First-principles data

crystal  space group  system  method  remark  result
MgCd3Zn2O6  Cm, #8  Hg_Cd defect (site 1 of 3), 1 in 6  RS-DDH  -  calculated width of the largest electronic gap close to E_F 2.003 eV; calculated E_gap (HOMO-LUMO) 2.003 eV
CdZn5SeTe5  P3m1, #156  -  HSE06  -  calculated width of the largest electronic gap close to E_F 1.886 eV; calculated E_gap (HOMO-LUMO) 1.886 eV
ScAlNb2O8  Cm, #8  N_O defect (site 5 of 8), 1 in 32  r²SCAN  doubtful  calculated width of the largest electronic gap close to E_F 1.754 eV
TiMoC  I41md  (110) surface, 4.5 Å film  PBEsol  -  vacuum work function 3.54 eV
alpha-GaBr2  Pnna, #52  -  HSEsol  -  calculated smallest valence-to-conduction band gap at the same k-point 3.956 eV
LaBiO3  P21/c, #14  -  r²SCAN  -  average volume per atom 17.1 Å³/atom
Hf2Zr5C7  R-3m, #166  neutral V_Zr defect (site 3 of 3), 42-atom cell  HSEsol  -  N(E) within ~0.4 eV of E_F 0.221 states/eV per atom
Sn2Si5C2Ge5  P1, #1  neutral V_C defect (next to 3 Si and 1 Sn), 28-atom cell, from the pure elements  SOGGA  doubtful: it includes the strain energy of another functional's geometry  E_form -1.37 eV
Au2Ag2SnBi  I4mm, #107  neutral Au_Bi defect, 30-atom cell, from the pure elements  r²SCAN  -  E_form 0.11 eV
HfTa2N  P4/nmm, #129  (100) slab, 4.9 Å film  r²SCAN  -  N(E) within ~0.2 eV of E_F 0.649 states/eV per atom
V2O3  Ia-3, #206  Mn_V defect (site 1 of 2), 1 in 16  r2SCAN+rVV10  doubtful: it includes the strain energy of another functional's geometry  substitution energy 1.19 eV
Yb2Ni4SnPb  P4/mmm, #123  -  PET-OMat-S (machine-learned potential)  -  ΔE_f -0.26 eV/atom
Zr4ZnIn  C2/m, #12  (110) slab, 14.5 Å film  HSE06  -  N(E) within ~0.2 eV of E_F 0.443 states/eV per atom
InGa2P3  P2, #3  Ge_P defect (next to 3 Ga and 1 In), 1 in 12  r²SCAN  -  a-axis lattice constant 5.584 Å; unit-cell edge length b 5.611 Å; cell length c 8.962 Å; average nearest-neighbor distance at the 4-coordinate dopant site 2.474 Å; lattice volume change on a per-atom basis 1.059 %
W3ReS2Se6  Pm  -  r²SCAN  -  N(E) within ~0.4 eV of E_F 0.196 states/eV per atom
CsSiTe3  Cc  Bi substituting for Te (site 2 of 6), 1 in 24  r2SCAN+D3(BJ)  doubtful: it includes the strain energy of another functional's geometry  substitution energy 0.74 eV